Calculated properties

crystal  space group  case  functional  remark  result
Al<sub>3</sub>As<sub>2</sub>P  Cmc2<sub>1</sub>  (010) surface, 10.3 Å film  r2SCAN  -  theoretical minimum direct energy gap 2.165 eV
KTiPSe5  P-1  neutral P on the Se site (site 4 of 4), 32-atom cell  HISS  -  theoretical maximum gap around the Fermi energy 1.735 eV; theoretical energy gap between occupied and unoccupied states 1.735 eV; total spin moment m<sub>s</sub> of the cell 1 Bohr magnetons; maximum local spin moment 0.375 Bohr magnetons
S<sub>6</sub>Ta<sub>3</sub>Te<sub>2</sub>W  P1  Se<sub>S</sub> (next to 2 Ta and 1 W), 1 in 24  rVV10  -  substitutional energy 0.60 eV
In5Se  Cm  (010) surface, 3.8 Å film  PBEsol  doubtful: the cells may differ in a second way, such as a distortion that only some of them made, so their differences needn't come from the stated change  density of states within about 0.2 eV of the Fermi energy 0.620 states/eV per atom
4H(b)-Se<sub>2</sub>Ta  -  N<sub>Se</sub> (site 1 of 2), 1 in 24  rVV10  -  density of states within about 0.4 eV of the Fermi energy 0.581 states/eV per atom
BeCd<sub>2</sub>SeTe<sub>2</sub>  I-4m2  (100) surface, 8.5 Å film  PET-OMat-S (machine-learned potential)  -  surface energy σ 0.23 J m⁻²
pyrochlore Ir<sub>2</sub>O<sub>7</sub>Y<sub>2</sub>  -  Sb<sub>Ir</sub>, 1 in 8  HSE06  -  substitutional energy -3.44 eV
AgInZr<sub>2</sub>  P4/mmm  (110) surface, 8.8 Å film  r2SCAN  -  mean nearest-neighbour (NN) spacing 2.973 angstrom; geometric slab thickness excluding atomic radii 7.017 angstrom; separation of the closest pair of atoms 2.906 angstrom
Ti3MoGe8  Pm  -  BEEF-vdW  -  density of states within about 0.4 eV of the Fermi energy 0.522 states/eV per atom
ordered Cd<sub>0.2</sub>Hg<sub>0.4</sub>Zn<sub>0.4</sub>Te  R3m  -  PBEsol  -  lowest ω<sub>opt</sub>(Γ) (< 0 if imaginary) 18.41 1/cm
NbWS2Te2  Cm  -  r2SCAN+D3(BJ)-ATM  -  formation energy per atom -0.71 eV atom⁻¹
CdSe<sub>7</sub>Zn<sub>6</sub>  R3m  -  HSE06  -  theoretical maximum gap around the Fermi energy 1.954 eV; theoretical energy gap between occupied and unoccupied states 1.954 eV
GePtTa  P2<sub>1</sub>/m  -  r2SCAN  -  Debye characteristic temperature from elastic data 296.1 K
CrCuS<sub>2</sub>  R3m  -  SevenNet-l3i5 (machine-learned potential)  -  formation energy per atom -0.54 eV atom⁻¹
Cl<sub>6</sub>Cu<sub>2</sub>Mo  R3  ultrathin sheet, 2 layers  rVV10  -  cleavage energy E<sub>cl</sub> 0.34 J m⁻²
V3Te2  I4/mmm  neutral Te vacancy, 25-atom cell  r2SCAN+D3(BJ)  -  average displacement of first-nearest-neighbor atoms away from the defect site 0.042 angstrom; largest host-atom relaxation distance 0.248 angstrom
AgBPt<sub>2</sub>  R3m  -  PBEsol  -  formation energy per atom -0.09 eV atom⁻¹
Ag<sub>2</sub>BeSe<sub>2</sub>SiTe<sub>2</sub>  C2  -  r2SCAN  -  formation energy per atom -0.33 eV atom⁻¹
Ag<sub>7</sub>Pt  Fm-3m  V<sub>Pt</sub> (q = 0), 32-atom cell  r2SCAN  -  density of states within about 0.4 eV of the Fermi energy 0.263 states/eV per atom
GeLa<sub>2</sub>Rh<sub>3</sub>  R-3m  In<sub>Ge</sub>, 1 in 4  HSE12  -  density of states within about 0.4 eV of the Fermi energy 0.359 states/eV per atom
Bi<sub>2</sub>IO<sub>4</sub>Yb  P4/mmm  V<sub>O</sub> (q = 0), 32-atom cell  TM  -  density of states within about 0.4 eV of the Fermi energy 0.504 states/eV per atom
CuF<sub>6</sub>Pb  P-1  V<sub>Pb</sub> (q = 0), 32-atom cell  r2SCAN  -  theoretical maximum gap around the Fermi energy 0.321 eV; theoretical energy gap between occupied and unoccupied states 0.058 eV
CoGa<sub>2</sub>Ir  P4/mmm  -  r2SCAN  -  unit-cell parameter a 2.941 angstrom; c 5.905 angstrom; ρ<sub>calc</sub> 12.70 g/cm^3; mean nearest-neighbour (NN) spacing 2.521 angstrom; separation of the closest pair of atoms 2.489 angstrom
Ba<sub>3</sub>OSn  Imma  V<sub>Ba</sub> (q = 0) (12-fold site), 30-atom cell, from the pure elements  r2SCAN+rVV10  -  formation energy E<sub>f</sub> 2.10 eV